Computed values

Q: What does GGA-PBEsol give for VNbSiN (R3m) (at 6 GPa)?
A: The average volume per atom is 12 A^3/atom.